Relaxed structures from a DFT study of these cases:
- solid Mn(C5H5)(C3H2F2)(CO)2 (C3H2F2 has SMILES C=C=C(F)F); molecular crystal
- gaseous Mn(C5H5)(C3H2F2)(CO)2 (C3H2F2 has SMILES C=C=C(F)F)

They can include metastable forms, forms that only their symmetry keeps from distorting, and reference structures, such as a clean host or a free molecule. Many lattices were held, and may come from another functional.

The crystal (Mn(C5H5)(C3H2F2)(CO)2), relaxed in rev-vdW-DF2 with the lattice free:
{"group": "P-1", "cell": {"a": 6.669, "b": 8.064, "c": 9.062, "alpha": 89.75, "beta": 83.3, "gamma": 75.74}, "sites": [["C", "2i", 0.0109, 0.1291, 0.3091], ["C", "2i", 0.0921, 0.7787, 0.5579], ["C", "2i", 0.1249, 0.9635, 0.7418], ["C", "2i", 0.1522, 0.653, 0.9557], ["C", "2i", 0.2309, 0.4892, 0.7107], ["C", "2i", 0.2913, 0.8144, 0.5267], ["C", "2i", 0.3121, 0.9292, 0.6411], ["C", "2i", 0.3229, 0.7257, 0.9454], ["C", "2i", 0.446, 0.7829, 0.0234], ["C", "2i", 0.452, 0.4004, 0.2859], ["F", "2i", 0.3818, 0.1646, 0.032], ["F", "2i", 0.422, 0.8038, 0.1738], ["H", "2i", 0.0075, 0.2678, 0.022], ["H", "2i", 0.0298, 0.6954, 0.4917], ["H", "2i", 0.0935, 0.0449, 0.8415], ["H", "2i", 0.1644, 0.132, 0.2552], ["H", "2i", 0.1719, 0.5211, 0.9928], ["H", "2i", 0.4073, 0.7624, 0.4334], ["H", "2i", 0.4459, 0.9813, 0.6507], ["Mn", "2i", 0.2773, 0.6938, 0.7358], ["O", "2i", 0.1992, 0.3551, 0.6906], ["O", "2i", 0.2714, 0.4582, 0.3028]]}

A free molecule (10 C, 2 F, 7 H, 1 Mn and 2 O atoms), relaxed in rev-vdW-DF2:
22
pbc="F F F"
H -0.337 2.432 1.416
H -1.398 1.003 1.859
H 2.53 -1.841 -0.374
H 0.507 -1.65 -2.174
H 1.436 -1.74 2.105
H -1.806 -1.434 -0.811
H -1.238 -1.493 1.832
O 2.412 1.473 1.867
O 1.65 1.566 -2.174
F -2.959 2.396 -1.191
F -1.793 1.073 -2.507
C 1.642 0.949 1.161
C 1.183 1.006 -1.262
C -1.885 1.574 -1.253
C -1.075 1.286 -0.264
C -0.794 1.493 1.088
C 1.472 -1.746 -0.143
C 0.405 -1.652 -1.091
C 0.893 -1.694 1.164
C -0.819 -1.543 -0.371
C -0.519 -1.572 1.021
Mn 0.49 0.113 0.102

A free molecule (10 C, 2 F, 7 H, 1 Mn and 2 O atoms), relaxed in rev-vdW-DF2:
22
pbc="F F F"
H 2.071 -0.38 -1.896
H 0.756 -1.651 -1.763
H -2.371 0.834 -1.805
H -2.056 2.346 0.423
H -1.685 -1.706 -1.199
H -1.161 0.718 2.402
H -0.932 -1.77 1.397
O 0.649 2.106 -2.573
O 1.751 2.215 1.384
F 3.019 -2.373 1.069
F 1.868 -1.093 2.44
C 0.411 1.451 -1.635
C 1.074 1.516 0.74
C 2.081 -1.4 1.14
C 1.459 -0.854 0.124
C 1.311 -0.849 -1.265
C -2.032 0.479 -0.834
C -1.865 1.28 0.34
C -1.677 -0.862 -0.514
C -1.399 0.42 1.384
C -1.283 -0.897 0.855
Mn 0.011 0.468 -0.213

A free molecule (10 C, 2 F, 7 H, 1 Mn and 2 O atoms), relaxed in rev-vdW-DF2:
22
pbc="F F F"
H -0.366 -1.909 2.065
H -1.478 -1.926 0.603
H -0.067 -2.001 -2.098
H 2.279 -0.643 -2.155
H -2.006 -0.263 -1.362
H 1.778 1.922 -1.497
H -0.874 2.162 -1.007
O 2.302 -2.318 0.88
O 1.852 1.661 1.933
F -2.788 0.789 2.737
F -1.554 2.315 1.743
C 1.578 -1.452 0.574
C 1.309 0.931 1.202
C -1.727 0.985 1.919
C -0.998 0.042 1.373
C -0.817 -1.336 1.248
C 0.064 -0.943 -1.888
C 1.303 -0.224 -1.921
C -0.956 -0.026 -1.516
C 1.039 1.129 -1.577
C -0.36 1.257 -1.32
Mn 0.488 -0.15 0.062
